hexagonal PdO2 (P63mc, no. 186), 600 K / r²SCAN+rVV10 / median group velocity of heat-carrying phonons along the direction of highest thermal conductivity 3.7 km/s / median phonon lifetime (heat-carrying modes, κ_max direction) 14 ps
orthorhombic CuSbTe2 (Pnma, no. 62), 300 K / r²SCAN+rVV10 / median group velocity of heat-carrying phonons along the direction of highest thermal conductivity 1.2 km/s / median phonon lifetime (heat-carrying modes, κ_max direction) 16 ps
orthorhombic PbCrO(BO3) (Pnma, no. 62), 300 K / r²SCAN+U / median group velocity of heat-carrying phonons along the direction of highest thermal conductivity 2.1 km/s / median phonon lifetime (heat-carrying modes, κ_max direction) 41 ps
monoclinic Sn4SeS3 (Pm, no. 6), 300 K / r²SCAN+rVV10 / median group velocity of heat-carrying phonons along the direction of highest thermal conductivity 1.3 km/s / median phonon lifetime (heat-carrying modes, κ_max direction) 7.8 ps
orthorhombic Mg2GaO2(BO3) (Pbam, no. 55), 300 K / r²SCAN / median velocity of phonons carrying heat along the worst-conducting direction 3.4 km/s / τ_median of heat carriers along the axis of smallest κ 9.9 ps
CaPd(BO3)2 (R-3), at 300 K / r²SCAN / median velocity of phonons carrying heat along the worst-conducting direction 2.5 km/s / τ_median of heat carriers along the axis of smallest κ 17 ps
triclinic GeTeSe (P1, no. 1), 300 K / r²SCAN+rVV10 / median group velocity of heat-carrying phonons along the direction of highest thermal conductivity 1.4 km/s / median phonon lifetime (heat-carrying modes, κ_max direction) 6.9 ps
rhombohedral CrSe2 (R3m, no. 160), 300 K / r²SCAN+rVV10 / median velocity of phonons carrying heat along the worst-conducting direction 1.3 km/s / τ_median of heat carriers along the axis of smallest κ 87 ps
KPt2S3 (R-3m), at 300 K / r²SCAN / median group velocity of heat-carrying phonons along the direction of highest thermal conductivity 1.8 km/s / median phonon lifetime (heat-carrying modes, κ_max direction) 17 ps
B19 MoRh (Pmma), at 600 K / r²SCAN / median velocity of phonons carrying heat along the worst-conducting direction 1.6 km/s / τ_median of heat carriers along the axis of smallest κ 5.8 ps
triclinic CsSnSe3 (P-1, no. 2), 300 K / r²SCAN+rVV10 / median velocity of phonons carrying heat along the worst-conducting direction 0.76 km/s / τ_median of heat carriers along the axis of smallest κ 11 ps
orthorhombic Rb2PtS2 (Immm, no. 71), 600 K / r²SCAN+rVV10 / median group velocity of heat-carrying phonons along the direction of highest thermal conductivity 2.2 km/s / median phonon lifetime (heat-carrying modes, κ_max direction) 3.7 ps
orthorhombic SrTm2O4 (Pnma, no. 62), 300 K / r²SCAN / median group velocity of heat-carrying phonons along the direction of highest thermal conductivity 2.0 km/s / median phonon lifetime (heat-carrying modes, κ_max direction) 7.0 ps
tetragonal AlPS4 (P-42c, no. 112), 300 K / r²SCAN+rVV10 / median velocity of phonons carrying heat along the worst-conducting direction 1.6 km/s / τ_median of heat carriers along the axis of smallest κ 7.0 ps
monoclinic Sr2Cu(BO3)2 (C2/m, no. 12), 600 K / r²SCAN / median velocity of phonons carrying heat along the worst-conducting direction 1.6 km/s / τ_median of heat carriers along the axis of smallest κ 1.1 ps
tetragonal ZnAs2O4 (P42/mbc, no. 135), 300 K / r²SCAN / median velocity of phonons carrying heat along the worst-conducting direction 1.8 km/s / τ_median of heat carriers along the axis of smallest κ 7.9 ps